HF adsorbed on the silicon-terminated (112) face of tetragonal MoSi2 already covered with 14.5 fluorine atoms per square nanometer, 1.24 nm² surface supercell; rev-vdW-DF2 (remark: the surface itself rearranges; an adsorbed state may be short-lived; the layer has a lower arrangement that the search missed; may include a further rebuilding of the surface); net Bader charge on the adsorbate 0.01 e; work function change on adsorption -0.22 eV; highest harmonic wavenumber of the adsorbate 3745 cm-1
amorphous In-Ga-Zn oxide (In:Ga:Zn = 2:3:1), nearest metal to an H on metal at an O vacancy holding one H (charge -1; with two electrons trapped on metals); r2SCAN ΔSCF (remark: not checked against measurements; a learned potential made the glass; most sites may ionize in a larger cell; some sites include a lasting rearrangement of the glass; most sites are probably less stable than at charge +1); scatter (1σ) of the core-level Ga 2p binding-energy shift (over 6 sites where that is Ga) 0.24 eV